Within HSE06, a vanadium atom occupying a Hf lattice site in m-hafnia (charge -1, spin 1, about C1 symmetry, nucleus: Hf with 7 O at 2.07 to 2.26 Å, 3.39 Å from the atom with the most spin, mean of 2 alike) is found to have a net spin on the atom (in its Voronoi cell) of 0.002 electrons and a net d spin on the atom (in its PAW sphere) of 0.002 electrons.
A Cd_Ga-O_P pair in gallium(III) phosphide (charge -1, spin 1/2, about C3v symmetry, nucleus: P with 4 Ga at 2.36 to 2.38 Å, 6.08 Å from the atom with the most spin, mean of 6 alike) was studied in r²SCAN on HSE06 geometries (remark: this charge is never the stable one; probably depends on the cell's size; the isotropic part lacks core polarization), where its isotropic ³¹P hyperfine coupling a equals 63.3 MHz and its axial ³¹P hyperfine coupling b (A∥ = a + 2b) equals 1.93 MHz.
Within DD-r²SCAN, Hf_In in indium(III) phosphide (in its lowest form at each charge) is found to have an isotropic principal value of the elastic dipole (positive if it expands the crystal) (charge +1, Fermi level at the valence band top) of 1.0 eV.
Within DD-PBE0 on HSE06 geometries, Ir_i in beta-silicon nitride (charge +2, spin 1/2, about Ci symmetry, nucleus: Si with 4 N at 1.71 to 1.78 Å, 2.8 Å from the atom with the most spin, mean of 2 alike) (remark: the isotropic part lacks core polarization) is found to have an isotropic ²⁹Si hyperfine coupling a of -0.54 MHz and an axial ²⁹Si hyperfine coupling b (A∥ = a + 2b) of -0.65 MHz.